## oxygen vacancy in amorphous In–Ga–Zn–O (In:Ga:Zn = 5:1:6), sample mean, EF at the conduction-band edge, referenced to ½O2
HISS results
remark: a learned potential made the glass; not checked against measurements
E_f + Em (lowest formation energy, long-range migration barrier), q = +2: 4.00 eV

## an O vacancy in amorphous InGaZnO4 of low density (5.24 g/cm³), 168-atom sample no. 5, Fermi level at the conduction band minimum, against ½O2
DD-PBE0 results
remark: a learned potential made the glass; not checked against measurements; corrected for the glass's own relaxation
E_f + Em (lowest formation energy, long-range migration barrier), q = +2: 5.31 eV

## an O vacancy in amorphous In2O3, 180-atom sample no. 2, Fermi level at the conduction band minimum, against ½O2
HSE06 results
remark: a learned potential made the glass; not checked against measurements; corrected for the glass's own relaxation
E_f + Em (lowest formation energy, long-range migration barrier), q = +2: 2.02 eV

## vacant O site in amorphous In–Zn oxide (In:Zn = 2:1), Δμ = 0 relative to ½O2, EF = CBM, sample 2 with 168 atoms
DD-PBE0 results
remark: a learned potential made the glass; not checked against measurements
E_f + Em (lowest formation energy, long-range migration barrier), q = +2: 2.70 eV

## an O vacancy in amorphous In-Zn oxide (In:Zn = 1:5), 150-atom sample no. 2, Fermi level at the conduction band minimum, against ½O2
HISS results
remark: a learned potential made the glass; not checked against measurements; a lower path may be missing
E_f + Em (lowest formation energy, long-range migration barrier), q = +2: 4.23 eV

## O-site vacancy in the amorphous phase of Ga2O3, Δμ = 0 relative to ½O2, EF = CBM, sample 2 with 180 atoms
HSE06 results
remark: a learned potential made the glass; not checked against measurements
E_f + Em (lowest formation energy, long-range migration barrier), q = +2: 5.18 eV

## an O vacancy in amorphous In-Zn oxide (In:Zn = 1:3), 153-atom sample no. 6, Fermi level at the conduction band minimum, against ½O2
HISS results
remark: a learned potential made the glass; not checked against measurements; corrected for the glass's own relaxation
E_f + Em (lowest formation energy, long-range migration barrier), q = +2: 4.20 eV

## H_i defect in amorphous In-Ga-Zn oxide, cation ratio In:Ga:Zn = 2:1:2, Δμ = 0 relative to ½H2, EF = CBM, sample 4 with 161 atoms
HISS results
remark: a learned potential made the glass; the activation energy is too high, to judge by measurements; corrected for the glass's own relaxation
E_f + Em (lowest formation energy, long-range migration barrier), q = +1: 0.12 eV

## an O vacancy in amorphous In-Ga-Zn oxide (In:Ga:Zn = 1:2:1), 171-atom sample no. 4, Fermi level at the conduction band minimum, against ½O2
HSE06 (relaxed in HSE06) results
remark: a learned potential made the glass; not checked against measurements; corrected for the glass's own relaxation
E_f + Em (lowest formation energy, long-range migration barrier), q = +2: 3.97 eV

## oxygen vacancy in amorphous In–Ga–Zn–O (In:Ga:Zn = 4:2:3), Δμ = 0 relative to ½O2, EF = CBM, sample 2 with 168 atoms
HISS results
remark: a learned potential made the glass; not checked against measurements
E_f + Em (lowest formation energy, long-range migration barrier), q = +2: 4.18 eV

## H_i defect in amorphous In-Ga-Zn oxide, cation ratio In:Ga:Zn = 2:2:1, Δμ = 0 relative to ½H2, EF = CBM, sample 5 with 168 atoms
HISS results
remark: a learned potential made the glass; the activation energy is too high, to judge by measurements
E_f + Em (lowest formation energy, long-range migration barrier), q = +1: 0.53 eV

## interstitial H in amorphous In-Ga-Zn oxide (In:Ga:Zn = 4:1:1), 174-atom sample no. 3, Fermi level at the conduction band minimum, against ½H2
r²SCAN results
remark: a learned potential made the glass; the activation energy is too high, to judge by measurements
E_f + Em (lowest formation energy, long-range migration barrier), q = +1: -0.11 eV